{"formula": "In3AlN4", "sg": "Cm", "case": "interstitial Mn", "xc": "r2SCAN", "remark": "may include the filling of a band, with the framework broken", "Mn binding energy (one added atom) [eV]": -3.10}
{"formula": "Hf5 N5 Zr1", "sg": "C2/m", "case": "Mn interstitial", "xc": "r2SCAN", "Mn binding energy (one added atom) [eV]": -4.47, "ΔV on adding one Mn atom [Å³]": 13.1, "net spin moment change of the simulation cell after inserting one manganese atom [μB]": 0.00}
{"formula": "Ni2 Si2 Zr1", "sg": "I4/mmm", "case": "Mn interstitial", "xc": "r2SCAN", "remark": "with one Ni atom pushed out of its site, with the framework broken", "Mn binding energy (one added atom) [eV]": -2.82}
{"formula": "N3 Y1 Zr2", "sg": "I4/mmm", "case": "Mn interstitial", "xc": "r2SCAN", "remark": "with the framework broken", "Mn binding energy (one added atom) [eV]": -5.81}